DFT results

When the band of the twist of CH2 bonded to C and N (mixed with the rock of CH3 bonded to C; 4 modes per cell) at the reacting site after the step Hf(NEtMe)4 → Hf(NEtMe)3* + NEtMe* on bare p(2x2) Ge(100) slab with buckled Ge–Ge dimers (1.3 nm² supercell) is calculated with r2SCAN+rVV10 (remark: the product may have lower forms), the ω_harm (intensity-weighted mean) is 1319 cm-1. We ran PBEsol on the band of the bend of CH bonded to two C and Mo (the lower in wavenumber of 2 such; one mode per cell) at the reacting site before the step C5H5* → C5H4* + H* (earlier: Cp is adsorbed alone) on clean Mo(110) (1.1 nm² supercell) (remark: such values missed their lab check in r2SCAN+rVV10) and found that its wave number (harmonic) is 647 cm-1. We ran r2SCAN on Al on La's site next to F on O's site in hexagonal La2O3 (P-3m1) (charge +1, at a 6-fold site of O, Cs symmetry, local vibrational mode: the 2nd highest of 4) (remark: its lab check passed, but had no case like this) and found that its wave number within the harmonic approximation is 670 cm-1 and its vibrational wavenumber in the harmonic approximation using a cell with 70 sites and a single k point is 672 cm-1. When the band of the Si-O stretch of OH bonded to Si and Sn (one mode per cell) at the reacting site after the step Sn-O-H* + HfCl4 → Sn-O-HfCl3* + HCl (earlier: SnCl4 binds at O-H and loses Cl as HCl, then H2O replaces the grafted group's Cl with OH, releasing HCl (three times)) on α-cristobalite SiO2(101) surface with 4.9 single silanol groups per nm² (1.6 nm² supercell) is calculated with PBEsol (remark: such values missed their lab check in r2SCAN+rVV10; the product may have lower forms; less sure, as it couples to atoms that were held), the wave number (harmonic) is 793 cm-1. When the band of the scissor of NH2 bonded to Hf (mixed with the scissor of NH2 bonded to Si; one mode per cell) at the reacting site before the step N-Hf(NH2)(NMe2)2* + NH3 → N-Hf(NH2)2(NMe2)* + HNMe2 (earlier: Hf(NMe2)4 binds at N-H and loses NMe2 as HNMe2, then NH3 replaces the grafted group's NMe2 with NH2, releasing HNMe2) on β-Si3N4(0001) with 6.0 NH2 and 6.0 NH per nm² (1.5 nm² cell) is calculated with rev-vdW-DF2 (remark: such values missed their lab check in r2SCAN+rVV10), the wave number (harmonic) is 1507 cm-1. When P on Ge's site next to a vacancy of O in alpha-quartz GeO2 (P3121) (charge -1, C1 symmetry, local vibrational mode: the 3rd highest of 7, mostly of atoms other than the defect's P, in a phonon gap) is calculated with PBEsol at r2SCAN's lattice (remark: its lab check passed, but had no case like this), the wave number within the harmonic approximation is 648 cm-1. When the band of the Mo-O stretch of O bonded to Co and Mo (one mode per cell) at the reacting site after the step MoO2Cl2 → MoO2Cl* + Cl* on clean Co(0001) (0.8 nm² supercell) is calculated with PBEsol (remark: such values missed their lab check in r2SCAN+rVV10; the product may have lower forms), the wave number (harmonic) is 782 cm-1. We ran r2SCAN on the vacancy–H complex (V_{As}–H_{i}) in cubic boron arsenide (No. 216) (charge +1, C3v symmetry, local vibrational mode: the 3rd highest of 3 found about its light atoms, mostly of atoms other than the defect's H, in a phonon gap) (remark: its lab check passed, but had no case like this) and found that its wave number within the harmonic approximation is 498 cm-1, its vibrational wavenumber in the harmonic approximation using a cell with 64 sites and a single k point is 504 cm-1, its harmonic vibrational frequency of the deuterated defect (H → D) is 481 cm-1 and its ω_harm (¹¹B → ¹⁰B at one B site 1.20 Å from the defect H) is 517 cm-1.